First-principles data

With r2SCAN+U, we obtain for monoclinic Cu5FeRh6O13 [No. 4] a maximum local moment m_max of 3.79 μ_B, a μ0M of 0.00 T and a ferromagnetic stabilization energy relative to the lowest competing magnetic order of -163 meV per magnetic atom.
With r2SCAN+U, we obtain for monoclinic Ba2MnF7 [No. 14] (remark: the magnetic order is undecided) a maximum local moment m_max of 3.29 μ_B, a μ0M of 0.27 T and a ferromagnetic stabilization energy relative to the lowest competing magnetic order of 0.0 meV per magnetic atom.
With r²SCAN, we obtain for Ba2Ti2Te5 [P-1] (remark: the magnetic order is undecided) a maximum local moment m_max of 1.18 μ_B, a μ0M of 0.07 T, an absolute DOS spin polarization at EF of 80 % and a ferromagnetic stabilization energy relative to the lowest competing magnetic order of 0.0 meV per magnetic atom.
Calculations on monoclinic WMoO5 [No. 14] with r2SCAN+rVV10 yield a maximum local moment m_max of 0.83 μ_B, a μ0M of 0.00 T, an absolute DOS spin polarization at EF of 0.00 % and a ferromagnetic stabilization energy relative to the lowest competing magnetic order of -49 meV per magnetic atom.
With r2SCAN+U, we obtain for CrRh3O6 [R-3m] a maximum local moment m_max of 2.47 μ_B, a μ0M of 0.00 T and a ferromagnetic stabilization energy relative to the lowest competing magnetic order of -9 meV per magnetic atom.
With r²SCAN, we obtain for orthorhombic YFeIr [No. 74] a maximum local moment m_max of 2.91 μ_B, a μ0M of 0.60 T, an absolute DOS spin polarization at EF of 30 % and a ferromagnetic stabilization energy relative to the lowest competing magnetic order of 8 meV per magnetic atom.
With r²SCAN, we obtain for RhRu2O6 [C2/m] a maximum local moment m_max of 0.49 μ_B, a μ0M of 0.00 T, an absolute DOS spin polarization at EF of 0.00 % and a ferromagnetic stabilization energy relative to the lowest competing magnetic order of -8 meV per magnetic atom.
With r2SCAN+U, we obtain for ZnMn4O5 [P63mc] a maximum local moment m_max of 4.00 μ_B, a μ0M of 0.00 T and a ferromagnetic stabilization energy relative to the lowest competing magnetic order of -137 meV per magnetic atom.